Simulation summary

r2SCAN meta-GGA run on Y2ScHfP4 (P2/m, #10) finished: Hf quadrupolar coupling constant CQ (absolute value) = 219 MHz, highest ν_NQR(Hf) = 43.6 MHz
r²SCAN+U run on Mg14NiVO16 (P4/mmm, #123) finished: V quadrupolar coupling constant CQ (absolute value) = 1.23 MHz, highest ν_NQR(V) = 0.264 MHz
r²SCAN+rVV10 run on C14H14BrNO2 (Cc, #9) finished: Br quadrupolar coupling constant CQ (absolute value) = 527 MHz, highest ν_NQR(Br) = 264 MHz
r²SCAN+U run on SrCaCuO2Cl2 (I4mm, #107) finished: Ca quadrupolar coupling constant CQ (absolute value) = 0.753 MHz, highest ν_NQR(Ca) = 0.161 MHz, electric field gradient Vzz at Cu = -9.74 ×10²¹ V/m², Cu quadrupolar asymmetry parameter ηQ = 0.00, Cu quadrupolar coupling constant CQ (absolute value) = 51.8 MHz, highest ν_NQR(Cu) = 25.9 MHz
r2SCAN meta-GGA run on Cu3Ti3NbO12 (R-3, #148) finished: Ti quadrupolar coupling constant CQ (absolute value) = 22.1 MHz, highest ν_NQR(Ti) = 4.58 MHz, electric field gradient Vzz at Nb = 6.32 ×10²¹ V/m², Nb quadrupolar asymmetry parameter ηQ = 0.32, Nb quadrupolar coupling constant CQ (absolute value) = 48.9 MHz, highest ν_NQR(Nb) = 8.08 MHz
r2SCAN meta-GGA run on Sc2BiN (P4/nmm, #129) finished: N quadrupolar coupling constant CQ (absolute value) = 0.578 MHz, highest ν_NQR(N) = 0.434 MHz
r²SCAN+rVV10 run on K2CuVS4 (Fddd, #70) finished: Cu quadrupolar coupling constant CQ (absolute value) = 8.65 MHz, highest ν_NQR(Cu) = 4.49 MHz, electric field gradient Vzz at V = 1.28 ×10²¹ V/m², V quadrupolar asymmetry parameter ηQ = 0.69, V quadrupolar coupling constant CQ (absolute value) = 1.61 MHz, highest ν_NQR(V) = 0.328 MHz
r2SCAN meta-GGA run on ScHfNi2 (Amm2, #38) finished: Hf quadrupolar coupling constant CQ (absolute value) = 329 MHz, highest ν_NQR(Hf) = 69.8 MHz
r²SCAN+rVV10 run on La2RuC (Immm, #71) finished: Ru quadrupolar coupling constant CQ (absolute value) = 323 MHz, highest ν_NQR(Ru) = 96.7 MHz, electric field gradient Vzz at C = -3.04 ×10²¹ V/m², C quadrupolar asymmetry parameter ηQ = 0.01
r²SCAN+rVV10 run on TaS2 (P63/mmc) finished: S quadrupolar coupling constant CQ (absolute value) = 5.98 MHz, highest ν_NQR(S) = 2.99 MHz
r²SCAN+U run on Rb4CoO4 (P42/nmc) finished: Co quadrupolar coupling constant CQ (absolute value) = 1.01 MHz, highest ν_NQR(Co) = 0.217 MHz, electric field gradient Vzz at O = 4.06 ×10²¹ V/m², O quadrupolar asymmetry parameter ηQ = 0.23, O quadrupolar coupling constant CQ (absolute value) = 2.51 MHz, highest ν_NQR(O) = 0.746 MHz
r2SCAN meta-GGA run on BiGaO3 (R3c, #161) finished: Ga quadrupolar coupling constant CQ (absolute value) = 11.8 MHz, highest ν_NQR(Ga) = 5.88 MHz, electric field gradient Vzz at O = -4.56 ×10²¹ V/m², O quadrupolar asymmetry parameter ηQ = 0.70, O quadrupolar coupling constant CQ (absolute value) = 2.82 MHz, highest ν_NQR(O) = 0.784 MHz
r2SCAN meta-GGA run on Nb2Cr3Ga (R-3m, #166) finished: Cr quadrupolar coupling constant CQ (absolute value) = 12.4 MHz, highest ν_NQR(Cr) = 6.22 MHz, electric field gradient Vzz at Ga = -5.09 ×10²¹ V/m², Ga quadrupolar asymmetry parameter ηQ = 0.00, Ga quadrupolar coupling constant CQ (absolute value) = 21.0 MHz, highest ν_NQR(Ga) = 10.5 MHz
r2SCAN meta-GGA run on Mo2NiPt8 (C2/m, #12) finished: Ni quadrupolar coupling constant CQ (absolute value) = 20.7 MHz, highest ν_NQR(Ni) = 11.2 MHz
r²SCAN+rVV10 run on CaEuTe2 (R-3m, #166) finished: Eu quadrupolar coupling constant CQ (absolute value) = 8.56 MHz, highest ν_NQR(Eu) = 2.57 MHz, electric field gradient Vzz at Te = -0.20 ×10²¹ V/m², Te quadrupolar asymmetry parameter ηQ = 0.00
r2SCAN meta-GGA run on Ta10Ga6N (P-31m, #162) finished: N quadrupolar coupling constant CQ (absolute value) = 0.121 MHz, highest ν_NQR(N) = 0.091 MHz